DFT results

At the HSE06 level, Gd substituting for Y in YCu2Zn3 (space group P6/mmm) (1 in 6) shows a substitution energy E_sub of 0.18 eV. At the SCAN+rVV10 level, the (100) surface of FeCuAl (space group P4/nmm) (7.3 Å film) (remark: doubtful: it includes the strain energy of another functional's geometry) shows a surface formation energy of 2.26 J/m2. According to HSE06, ordered Hf0.25Zr0.75InN2 (space group I4mm) (remark: doubtful: it includes the strain energy of another functional's geometry) has a HfInN2–ZrInN2 mixing energy (P4/nmm endmembers as reference) of -1.372 meV/atom. At the optB86b-vdW level, InAl2PSb2 (space group Imm2) shows a harmonic mean of the directional hole effective masses of 0.157 m₀.